Simulation summary

At the DLPNO-CCSD(T)/CBS//B3LYP-D4 plus ωB97M-V/SMD solvation level, the reaction of HF with Si(OH)3–OSiH3 (model compound for SiO2) that cleaves the Si–O linkage in aqueous solution (microsolvated by 3 extra waters, 1 mol/L etchant, associative route) (remark: this method missed its lab check; in ωB97M-V/SMD it lies below a neighboring minimum, so is no barrier from that side) shows a ΔG‡(TS2, H transfer) measured from the separated reactants at 25 °C of 47.7 kJ/mol and a ΔG(TS3, Si–O cleavage) vs. separated reactants at 25 °C of 41.5 kJ/mol.
According to r2SCAN molecular dynamics, a lattice Ge atom given an initial recoil energy in ordered Si0.5Ge0.5 (No. 216) (24.8 eV PKA bonded to 4 Si, 144-atom supercell, 0 K, recoil along [0.75 0.4 1], 54° from the direction to a bonded neighbor, impact parameter 1.3 Å relative to the Ge atom 3.7 Å ahead, single trajectory) has a PKA displacement at t = 5.48 fs of 0.44 Å, a PKA displacement at t = 8.32 fs of 0.67 Å, a PKA displacement at t = 12.69 fs of 1.00 Å, a PKA displacement at t = 18.74 fs of 1.45 Å, a PKA displacement at t = 26.64 fs of 2.01 Å and a PKA displacement at t = 39.08 fs of 2.78 Å.